Simulation summary

PBEsol+U gives SrNbO2 (space group R-3m) an electronic density of states near the Fermi level (within about 0.4 eV) of 0.446 states/eV per atom.
r2SCAN gives BaCuAg (space group Amm2) an electronic density of states near the Fermi level (within about 0.4 eV) of 0.430 states/eV per atom, a highest zone-center phonon frequency of the computed cell of 145.2 cm⁻¹ and a BaAg2–BaCu2 mixing energy (P6/mmm endmembers as reference) of 16.81 meV/atom.
AM05 predicts that Mo2CuAl9 (space group P312) has an electronic density of states near the Fermi level (within about 0.4 eV) of 0.480 states/eV per atom.
r2SCAN gives GeSi5C5Sn (space group P3m1) (+0.8% biaxial strain parallel to (0001)) an electronic density of states near the Fermi level (within about 0.4 eV) of 0.098 states/eV per atom, a total energy per atom referenced to zero strain of 2.056 meV/atom and a mean in-plane stress σ∥ (positive = tensile) of 3.123 GPa.
r2SCAN predicts that ordered InGaGeTe0.5Se2.5 (space group Amm2) has an electronic density of states near the Fermi level (within about 0.4 eV) of 0.262 states/eV per atom and a highest zone-center phonon frequency of the computed cell of 175.5 cm⁻¹.
mBEEF gives In4Al2NSb5 (space group Pm) an electronic density of states near the Fermi level (within about 0.4 eV) of 0.146 states/eV per atom.
r2SCAN predicts that Ti3MgN2 (space group P6_3/mmc) has an electronic density of states near the Fermi level (within about 0.4 eV) of 0.514 states/eV per atom.
mBEEF gives Ir2SbAsTe2 (space group Pm) an electronic density of states near the Fermi level (within about 0.4 eV) of 0.074 states/eV per atom.
OFR2 gives Nb2RuZn (space group P4/mmm) an electronic density of states near the Fermi level (within about 0.4 eV) of 0.767 states/eV per atom.
LDA gives Pd2InF8 (space group C2/m) (uniaxial [010] strain of -1%) an electronic density of states near the Fermi level (within about 0.4 eV) of 0.259 states/eV per atom, a total energy per atom referenced to zero strain of 0.358 meV/atom and a uniaxial tensile stress (negative in compression) of -0.988 GPa.
r²SCAN+D3(BJ)-ATM gives Zr3Ti3AgIn (space group R3) an electronic density of states near the Fermi level (within about 0.4 eV) of 1.011 states/eV per atom and a Zr6AgIn–Ti6AgIn mixing energy (Pm-3 endmembers as reference) of 28.95 meV/atom.
TPSS predicts that CaRhN (space group P42/mmc) has an electronic density of states near the Fermi level (within about 0.4 eV) of 0.444 states/eV per atom.
WC gives Pd4Cu2InSn (space group Cmmm) an electronic density of states near the Fermi level (within about 0.4 eV) of 0.327 states/eV per atom.
LDA predicts that Ta2Ni4Al3Ge3 (space group I4/mmm) has an electronic density of states near the Fermi level (within about 0.4 eV) of 0.341 states/eV per atom.
r²SCAN+SOC gives Pd9AlIn2 (space group Immm) (+0.8% biaxial strain parallel to (001)) an electronic density of states near the Fermi level (within about 0.4 eV) of 0.472 states/eV per atom.
r2SCAN predicts that rock-salt LaSe (space group Fm-3m) has an electronic density of states near the Fermi level (within about 0.4 eV) of 0.543 states/eV per atom, a Voigt–Reuss–Hill shear modulus of 35.00 GPa, a Hill Young's modulus EH of 90.59 GPa, an elastic constant C11 of 178.6 GPa, an elastic constant C12 of 20.74 GPa and an elastic constant C44 of 18.85 GPa.
BLYP gives Ir6Zn3ZrAl2 (space group Immm) an electronic density of states near the Fermi level (within about 0.4 eV) of 0.240 states/eV per atom.
LAK gives W2V2SSe7 (space group P3m1) (on the lattice of W2Mo2SSe7) an electronic density of states near the Fermi level (within about 0.4 eV) of 0.193 states/eV per atom, a spin polarization near the Fermi level of -24.14 % and a maximum site-projected spin moment of 1.104 Bohr magnetons.
HSE06 gives Cu3CdZn2S6 (space group P3m1) an electronic density of states near the Fermi level (within about 0.4 eV) of 0.379 states/eV per atom.
HSEsol predicts that V5NbC2N4 (space group Amm2) has an electronic density of states near the Fermi level (within about 0.4 eV) of 0.233 states/eV per atom.
WC predicts that Cu4Co4Pt2MnNi (space group I4/mmm) has an electronic density of states near the Fermi level (within about 0.4 eV) of 0.960 states/eV per atom, a spin polarization near the Fermi level of -60.41 % and a maximum site-projected spin moment of 3.547 Bohr magnetons.
HSE12 predicts that Ni3AgAu2In6 (space group R-3) (+4.5% biaxial strain parallel to (0001)) has an electronic density of states near the Fermi level (within about 0.4 eV) of 0.357 states/eV per atom, a total energy per atom referenced to zero strain of 35.20 meV/atom and a mean in-plane stress σ∥ (positive = tensile) of 5.682 GPa.
rev-vdW-DF2 gives Ta2RuAl3 (space group P63/mmc) an electronic density of states near the Fermi level (within about 0.4 eV) of 0.643 states/eV per atom.
optB86b-vdW gives ordered MgHf0.5Zr1.5In3 (space group I4mm) an electronic density of states near the Fermi level (within about 0.4 eV) of 0.579 states/eV per atom.